an O vacancy near the interface of GeO2 on Ge(111), 3.0 Å into the amorphous GeO2 from interface 1, at a site bonded to 2 Ge by DFT-HSE06 (remark: one site in one model; one charge is only metastable; this method missed its lab check) => +1/0 CTL with respect to the VBM of Ge -1.82 eV, distance of the (+1/0) trap level below EC of Ge 2.49 eV, thermodynamic transition level ε(+1/0) relative to the valence band maximum of amorphous GeO₂ 1.56 eV, CTL (+1/0) depth below the a-GeO₂ CBM 3.62 eV
dissociation of adsorbed CH₃CH₂I into adsorbed CH₂CH₂I and H on F-precovered Mo(110) (10.7 F atoms per nm²), 1.12 nm² cell by harmonic transition-state theory on rev-vdW-DF2 (remark: this method missed its lab check on clean surfaces' barriers; the layer rearranges into a higher form than its reference, and a lower one may exist; an adsorbed state may be short-lived; the layer has a lower arrangement that the search missed; the barrier may be too high, as the path starts above the reactants' lowest state) => log10(k_rev/s⁻¹) at 300 °C, per site at unit coverages 4.5
amorphous InGaO_x (In/Ga = 1/1), O atom (bonded to 1 In and 2 Ga at 1.91 to 2.11 Å), defect-free, quenched sample 7 by DFT-r2SCAN (remark: such values missed their lab check; a learned potential made the glass) => nuclear quadrupole coupling constant C_Q of ¹⁷O 4.19 MHz, ηQ 0.41
reaction Ni(cyclo[CCHCHCHCH])(CH2CHCH2)* → Ni(CH2CHCH2)* + cyclo[CCHCHCHCH]* on Ni/Si-terminated NiSi(010) (axes b < a < c) by r²SCAN+rVV10//rev-vdW-DF2 (remark: the same calculation in rev-vdW-DF2 missed its lab check; an adsorbate's ring lies on the surface, and has nearly left its metal) => activation energy from the adsorbed reactant 0.38 eV
Co on Zr's site in free-standing monolayer 1T-ZrSe2 by rev-vdW-DF2 (remark: such values missed their lab check) => transition level ε(2-/-) measured from the VBM 1.35 eV, transition level ε(2-/-) measured down from the CBM -0.89 eV, ε(-1/-2) vs. vacuum -4.41 eV
oxygen vacancy in amorphous Ga₂O₃, 180-atom sample no. 2 by HISS + transition-state theory with r²SCAN prefactors (remark: a learned potential made the glass; not checked against measurements; the highest saddle's energy is only estimated) => log10 of the defect diffusion coefficient in cm²/s at 100 °C, with the Fermi level at the CBM and trapping at charge 0 -45.7
hydroxyl-covered monoclinic ZrO₂(-111) with a bridging OH density of 4.5 × 10¹⁴ cm⁻², O atom (bonded to P, and to Zr of the surface) of intact adsorbed BuPO3H2, coverage 0.75 per nm² by HSE06 ΔSCF on r²SCAN+rVV10 geometries (remark: its lab check passed, but had no case like this; at best metastable, as a reacted form is lower) => O 1s core ionization energy (relative to the vacuum level of the surface with no adsorbate, calibrated using one experimental peak) 535.97 eV, oxygen 1s core-electron binding energy shift (ΔCEBE) from the same level in the substrate 1.34 eV
(-111) face of monoclinic-phase HfO₂ hydroxylated to 2.3 terminal and 2.3 bridging OH nm⁻² with 2.3 coadsorbed H₂O nm⁻², surface O atom (bonded to H and Hf, and to Zn of the adsorbate; level with the adsorbate-free surface's top heavy atom) beside the adsorbed product of the step O-H* + ZnEt2 → O-ZnEt* + C2H6, coverage 0.76 per nm² by PBEsol ΔSCF on r²SCAN+rVV10 geometries (remark: its lab check passed, but had no case like this; the product may have lower forms) => O 1s core ionization energy (relative to the vacuum level of the surface with no adsorbate, calibrated using one experimental peak) 536.03 eV, oxygen 1s core-electron binding energy shift (ΔCEBE) from the same level in the substrate 1.15 eV
wurtzite aluminum nitride, substitutional Y on the Al site paired with substitutional Zr on the Al site (Y_Al–Zr_Al), charge -1, spin 1, about Cs symmetry, nucleus: Zr with 5 N at 2.10 to 2.79 Å, part of the defect and with the most spin by DD-PBE0 on HSE06 geometries (remark: hardly checked against measurements for such a metal; sensitive to the k-mesh; the orbital term is left out, and may be large; the isotropic part lacks core polarization) => ⁹¹Zr anisotropic hyperfine coupling constant b (A∥ = a + 2b) -7.15 MHz
dangling bond on a Ga atom bonded to three N, with S added, near the interface of SiO₂ on the polar orientations of GaN, 0.7 Å into the GaN from interface 1, the Ga face, (0001), of GaN against SiO2 by DFT-r2SCAN (remark: one site in one model; shallow levels aren't counted; a lower structure may be missing; the passivant also bonds to other atoms) => energetically favoured charge state with EF at the top of the GaN valence band 1 e, q (EF at GaN CBM) -1 e
cubic nickel disilicide (NiSi₂) (No. 225), substitutional Ti on the Si site (Ti_Si) by DFT-r2SCAN (remark: not checked against measurements; the real crystal may never be dilute in its defects) => E_f − E_f,min for Ti sites, Si-rich limit bounded by zero native defect formation energy 0.73 eV
β-silicon nitride, substitutional vanadium on the Si site, charge -1, spin 1, about Cs symmetry, nucleus: Si with 4 N at 1.69 to 1.75 Å, 3.16 Å from the atom with the most spin, mean of 2 alike by r²SCAN on HSE06 geometries => Voronoi spin population of the atom 0.007 electrons
HF-mediated Si–O bond scission in aqueous Si(OH)₃-OGa(OH)₂(H₂O) (a molecular model of gallium silicate), 3 further explicit waters, etchant at 1 mol/L, associative path by ωB97M-V/C-PCM//B3LYP-D4 (remark: this method missed its lab check; the change with temperature is unreliable; the metal has fewer neighbors than in many solids, so may react far more easily than its film; the metal may hold too few waters; forms with a further bridge, which can be much lower, were left out) => log10 of the reaction rate per bond in 1/s from the Eyring equation at 80 °C with 1 M etchant 3.8
a single Mn adatom on TiN(111), with a full layer of O in the places of the next N, unreacted with the surface by r²SCAN+rVV10 (remark: this method missed its lab check; an idealized termination) => adatom adsorption energy vs. free atom, sign chosen so that positive means bound 2.72 eV
homogeneous gas-phase protolytic reaction between InH₂F and H₂ producing InH₃ and HF by CCSD(T)//ωB97X-D3(BJ) => enthalpy of reaction at 298 K 65.1 kJ/mol
first transition state in the aqueous cleavage of the Si-O bond of Si(OH)3-OSi(NH2)3 (a cluster model of silicon oxynitride) by acid hydrolysis with H3O⁺, 3 further explicit waters, etchant at 1 mol/L, associative path; at this point: Si-O forms and 2 H transfers by B3LYP-D4/C-PCM => length of the Si–O bond to the leaving group 1.691 Å, imaginary-mode frequency νi (magnitude) 543 cm^-1, Si-O distance (forming bond) 1.814 Å, forming bond–leaving group bond angle 89 °
amorphous InGaO_x (In/Ga = 1/5), O atom (bonded to 1 In and 2 Ga; 3.88 Å from the defect) at an O vacancy (charge +2; the missing O was bonded to 3 Ga; nearest metals Ga at 1.8 Å, Ga at 2.0 Å, Ga at 2.3 Å, Ga at 2.5 Å and Ga at 3.2 Å) by DFT-r2SCAN (remark: not checked against measurements; a learned potential made the glass; includes a lasting rearrangement of the glass; without the cell's charged background, about 0.2 eV higher per unit of positive charge; with the core hole its sign may differ) => initial-state oxygen 1s core-electron binding energy minus its mean value in the film without defects 0.20 eV, initial-state ΔBE(O 1s) vs. the same atom without the defect 0.55 eV
gas-phase dissociation SePhCl⁺ → SeCl⁺ + Ph by ωB97M-V//ωB97X-D3(BJ) (remark: not checked against measurements) => ΔE_diss(0 K) 4.24 eV
Si₂H₆* → SiH₃SiH₂* + H* on Co/Si-terminated CoSi(100) with 3.2 Me-amd per nm², 1.56 nm² cell, Me-amd: N,N'-dimethylacetamidinate by harmonic transition-state theory on optB88-vdW//rev-vdW-DF2 (remark: the same calculation in rev-vdW-DF2 missed its lab check on clean surfaces' barriers; the layer rearranges into a lower form than its reference; the layer has a lower arrangement that the search missed) => log10(k_rev/s⁻¹) at 300 °C, per site at unit coverages 12.3
parallel bilayer of H-WTe2 on GaS in AbbA CaC stacking, sites lettered from the bottom, anions in capitals, strained to a common lattice by rev-vdW-DF2 (remark: not checked against measurements) => ΔV (top vacuum − bottom vacuum) 49.7 mV, ω_shear (rigid layers) 16.4 cm^-1, interlayer breathing frequency ωLB in the rigid-layer model 26.5 cm^-1
amorphous InZnO_x (In/Zn = 1/5), Zn atom (with a share of the trapped electrons; neighbours O at 1.91, 1.96 and 2.37 Å; nearest metal Zn at 2.43 Å; 1.7 Å from the defect) at an O vacancy (charge 0; the missing O was bonded to 4 Zn; nearest metals Zn at 1.6 Å, Zn at 1.7 Å, Zn at 1.8 Å, Zn at 2.5 Å and In at 3.0 Å) by HSE06 on r²SCAN geometries (remark: such values missed their lab check; a learned potential made the glass; it may ionize in a larger cell) => ⁶⁷Zn NQCC (C_Q) 33.9 MHz, ηQ 0.35
the reaction Al(CH3CH(CH2)CH3)* → Al* + CH3CH(CH2)CH3* on Al-terminated Ni2Al3(10-11) by harmonic transition-state theory on optB88-vdW//rev-vdW-DF2 (remark: the same calculation in rev-vdW-DF2 missed its lab check on barriers) => log10(kf/s⁻¹) at 200 °C 3.2, log10(kf/s⁻¹) at 300 °C 4.9, log10(kf/s⁻¹) at 400 °C 6.1, log10(k_rev/s⁻¹) at 300 °C, per site at unit coverages 2.6
trigonal tellurium, Mn in an interstitial position (Mnᵢ) by r²SCAN+rVV10 with HSE06 band edges (remark: an unsure finite-size correction; a lower state may be missing; this method missed its lab check on levels) => zero-phonon line energy E_ZPL for capture of a hole by the defect with charge +1 0.38 eV
amorphous InZnO_x (In/Zn = 1/2), O atom (bonded to 1 In and 3 Zn; 3.06 Å from the defect) at an O vacancy holding one H (charge +1; as H on metal; the missing O was bonded to 3 In and 2 Zn; nearest metals Zn at 1.9 Å, In at 2.1 Å, In at 2.5 Å, In at 2.7 Å and Zn at 2.7 Å) by DFT-r2SCAN (remark: such values missed their lab check; a learned potential made the glass) => nuclear quadrupole coupling constant C_Q of ¹⁷O 2.46 MHz, ηQ 0.62